Simulation summary

Crystal	Space group	Theory	Result
Tl2AsF5	Fmm2	vdW-DF-cx	density ρ 6.16 g/cc; formation energy ΔE_cp relative to the most competing phases 49 meV atom⁻¹
Sc2WO6	No. 18	r2SCAN meta-GGA	total (electronic + ionic) dielectric constant 28.2
CsAg2PS4	C2	r²SCAN+rVV10	dn_avg/dP 99.35 10⁻³ per GPa; highest photoelastic stress coefficient 116.41 per TPa; maximum acousto-optic figure of merit M_2 for longitudinal waves 816 10⁻¹⁵ s³/kg; highest value of the Brillouin figure n⁷p²/(ρv) 2967.8 10⁻⁹ m² s/kg
Zr5Ir3H	No. 193	a learned potential, at 300 K with vibrations, on a structure that the potential relaxed and DFT didn't	mean atomic volume at T = 300 K from a machine-learned force field with lattice vibrations 17.09 Å³/atom
Fe7SnN2	I-42m	r²SCAN, from the Fermi surface	average plasma frequency 1.58 eV
UB2C	R-3m	r2SCAN meta-GGA	E_f -0.49 eV atom⁻¹
Ta2S	No. 129	r²SCAN+rVV10	computed band gap 0.00 eV
PbTiS3	No. 62	r2SCAN meta-GGA	optical dielectric constant 11.34; lowest optical phonon frequency ω_opt(Γ) -51 1/cm; highest zone-centre vibrational frequency including the LO shift 375 1/cm
K3(N3)2Cl	No. 123	r2SCAN meta-GGA	cell volume per atom 19.4 Å³/atom
SrHgTeS	No. 36	r²SCAN with independent particles and vdW-DF-cx's gap, where absorption reaches 1 per μm	optical absorption edge taken at α = 1 μm⁻¹ 0.74 eV
Cs3Tl(TeO3)2	No. 156	HSE06 hybrid DFT	magnetic moment per atom 0.00 μB/atom
TiH4As2O9	No. 79	r2SCAN meta-GGA	E_f -1.54 eV atom⁻¹
LaMgCd	No. 187	GGA-PBEsol	magnetic moment per atom 0.00 μB/atom
HeAs2Se3	No. 31	r²SCAN+rVV10	lowest optical phonon frequency ω_opt(Γ) 35 1/cm; highest zone-centre vibrational frequency including the LO shift 287 1/cm
CsNdO2	No. 194	phonons at Γ and the response to a field (PBEsol)	zero-frequency dielectric constant ε(0) given to AMSET 20.0; effective POP energy 50 meV
TbSiBO5	P21/c	r2SCAN meta-GGA	cell volume per atom 10.6 Å³/atom
Tl2FeGaSe4	P-4m2	r²SCAN+rVV10	effective mass of electrons 0.46 m_e
K2Ni3S4	No. 70	Boltzmann equation in r²SCAN	r2SCAN BTE lattice thermal conductivity at 300 K, averaged over x, y and z 2.17 W m⁻¹ K⁻¹
CaAlNbO5	Cc	r2SCAN meta-GGA	E_f -3.21 eV atom⁻¹
CaAuZn	Pnma	r2SCAN meta-GGA	magnetic moment per atom 0.00 μB/atom
SbSeI	No. 62	optB86b-vdW	magnetic moment per atom 0.00 μB/atom
SrCu2O3	Pmmm	rev-vdW-DF2	magnetic moment per atom 0.00 μB/atom
half-Heusler HoAuPb	-	PBEsol, harmonic	mean force constant of Au (PBEsol) 116 N/m
Nb5W	No. 65	r2SCAN meta-GGA	E_f -0.01 eV atom⁻¹
Li2Si7O15	No. 39	r²SCAN+rVV10	density ρ 2.35 g/cc; formation energy ΔE_cp relative to the most competing phases 24 meV atom⁻¹; cohesive energy (E_coh) 6.28 eV atom⁻¹
MoIrSi	No. 62	r2SCAN meta-GGA	E_f -0.57 eV atom⁻¹
KGaSbH	No. 186	HSE06 hybrid DFT	cell volume per atom 25.2 Å³/atom
Cd3MnS4	No. 156	r²SCAN+rVV10	computed band gap 1.63 eV
LiCdVO4	Cmcm	r2SCAN meta-GGA	optical dielectric constant 3.82; lowest optical phonon frequency ω_opt(Γ) 98 1/cm; highest zone-centre vibrational frequency including the LO shift 938 1/cm
PbTaS2	No. 187	rev-vdW-DF2	E_f -0.94 eV atom⁻¹
LaZrTaO6	No. 150	DD-r²SCANH with spin-orbit coupling	computed band gap 6.62 eV
CsCdScSe3	No. 63	r2SCAN meta-GGA	density ρ 4.86 g/cc; formation energy ΔE_cp relative to the most competing phases 39 meV atom⁻¹; cohesive energy (E_coh) 3.70 eV atom⁻¹